Simulation summary

Y substituting for Al at the (01-12) twin boundary in corundum Al2O3, charge state 0, single solute atom in a 0.98 nm² boundary cell; DFT (PBEsol) (remark: not checked against measurements); segregation energy at the most stable site, relative to a substitutional site in bulk Al2O3 (negative = favorable segregation) -1.13 eV